Simulation summary

With B2GP-PLYP-D3(BJ)//ωB97X-D3(BJ), we obtain for the gas-phase dissociative ionization e⁻ + CoMe(CO) → Co(CO)⁺ + CH3 + 2 e⁻ (remark: not checked against measurements) a minimum energy thermochemically required for the reaction at 0 K of 9.66 eV. With B2GP-PLYP-D3(BJ)//ωB97X-D3(BJ), we obtain for the gas-phase dissociative ionization e⁻ + HfMe(OMe) → HfMe + OCH3⁺ (rearranged) + 2 e⁻ (remark: not checked against measurements) a minimum energy thermochemically required for the reaction at 0 K of 12.46 eV. Calculations on the gas-phase dissociative electron attachment e⁻ + TeCl(SH) → TeCl + SH⁻ with PBE0-D3(BJ)//ωB97X-D3(BJ) (remark: not checked against measurements) yield a minimum energy thermochemically required for the reaction at 0 K of 0.09 eV. Calculations on the gas-phase dissociative electron attachment e⁻ + SnMe2I2 → SnMe2I + I⁻ with r2SCAN-D4//ωB97X-D3(BJ) (remark: not checked against measurements) yield a minimum energy thermochemically required for the reaction at 0 K of -0.26 eV.